{"compound": "La2CoSn", "space_group": "R3m", "method": "PBEsol", "lowest optical phonon at the zone centre (negative if imaginary) [cm⁻¹]": 80.64}